DFT results

ordered Mg0.25Cd0.75Te in R3m, No. 160, (11-20) slab, thickness t = 4.6 Å / r²SCAN (remark: doubtful: it includes the strain energy of another functional's geometry) / surface energy: 0.25 J/m2
PbCd5Se2S3Te in Cm, No. 8 / GGA-PBEsol / formation energy: -0.47 eV/atom